Computed values

r2SCAN meta-GGA predicts that an O atom (bonded to 2 In and 1 Zn; 3.22 Å from the defect) at an O vacancy (charge +2; the missing O was bonded to 1 In, 1 Ga and 2 Zn; nearest metals Ga at 2.1 Å, Zn at 2.4 Å, In at 2.6 Å, Zn at 2.8 Å and In at 3.1 Å) in amorphous In-Ga-Zn-O (In:Ga:Zn = 2:1:2) (remark: such values missed their lab check; a learned potential made the glass; includes a lasting rearrangement of the glass) has an oxygen-17 quadrupolar coupling C_Q of 3.98 MHz and an asymmetry ηQ of the quadrupole coupling tensor of 0.58. r2SCAN+rVV10 predicts that a surface Si atom (bonded to 3 Si, and to Cu of the adsorbate; 0.1 Å below the adsorbate-free surface's top heavy atom) beside the adsorbed product of the step Si-H* + Cu(acac)2 → Si-Cu(acac)* + Hacac on Si(100)-(2×1):H with H–Si–Si–H dimers (surface coverage 0.85 nm⁻²) (remark: the product may have lower forms) has a shortest Si-Si bond distance of 2.32 Å, a max. Si-Si bond distance of 2.42 Å and a Si–Cu bond length to the adsorbate of 2.20 Å. r2SCAN+rVV10 predicts that F2 adsorbed on aminated monoclinic HfO2(001), with 3.8 bridging NH2 and 3.8 bridging OH per nm² (molecular adsorption, coverage 0.95 nm⁻²) (remark: the surface is metastable, as it has a lower form; at best metastable, as a reacted form is lower in r2SCAN+rVV10) has a minimum nonbonded F(ads)···O(surf) distance of 2.01 Å and a maximum change in F–F bond length upon adsorption of 0.142 Å. RPBE//rev-vdW-DF2 gives the surface reaction RuF5* → RuF4* + F* on CsCl-type RuSi (110), Ru/Si-terminated, carrying 6.2 Cl per nm² beforehand (slab cell with a surface area of 0.97 nm²) (remark: the saddle has no imaginary mode on a rigid slab; the surface itself rearranges; the search may have missed a lower arrangement of the layer) an apparent activation energy relative to the gas-phase reactant of -0.66 eV and a change in transition-state energy from the clean surface, with both energies relative to the gas of 1.51 eV.